According to r2SCAN molecular dynamics, the recoil ejection of HfCl from the surface of hydroxylated monoclinic HfO2(-111), with 2.3 terminal OH and 2.3 bridging OH per nm², then modified (OH replaced by Cl: 3.1 per nm²) (kick along the outward normal to the group HfCl as a whole with ligands that it shared with its neighbours, which has 6 Hf-O, 1 Hf-Cl and 1 Cl-Hf bonds to the surface and whose Hf lies 2.51 Å below the highest atom, 1.31 nm² cell at 0 K, one trajectory after a recoil of 24.47 eV, the departing fragment being the kicked atoms with any ligands that hung on them, less any that have broken away) has a rise of the departing fragment at 11.8 fs of 0.55 angstrom, a rise of the departing fragment at 22.3 fs of 1.00 angstrom, a rise of the departing fragment at 35.8 fs of 1.55 angstrom, a rise of the departing fragment at 47.8 fs of 2.01 angstrom, a rise of the departing fragment at 62.8 fs of 2.53 angstrom and a rise of the departing fragment at 77.8 fs of 3.02 angstrom.